{"formula": "GaMnBi2O6", "sg": "P1, #1", "xc": "r2SCAN+U", "band gap pressure coefficient [meV/GPa]": -16.8, "computed band gap volume deformation potential [eV]": 1.59, "computed V(∂Eg^dir/∂V) [eV]": 0.43, "logarithmic volume derivative of the magnetic moment": 0.13, "incompressibility K [GPa]": 94.4}
{"formula": "MnMgTe4", "sg": "P2_1/c, #14", "xc": "r2SCAN+rVV10", "avg. Bader charge (Mg) [e]": 1.62, "avg. Bader charge (Mn) [e]": 0.99, "avg. Bader charge (Te) [e]": -0.65}
{"formula": "ordered Mg0.5Cd0.5Te", "sg": "Pmn2_1, #31", "xc": "r2SCAN+SOC", "spin splitting of the valence band [meV]": 0.00, "SOC-induced conduction-band spin splitting [meV]": 0.00, "conduction-band spin-splitting coefficient α [eV Å]": 0.09}
{"formula": "Mo4WTa3", "sg": "P4/mmm, #123", "xc": "r2SCAN", "NN W–Mo separation [Å]": 2.74, "NN Ta–Mo separation [Å]": 2.77}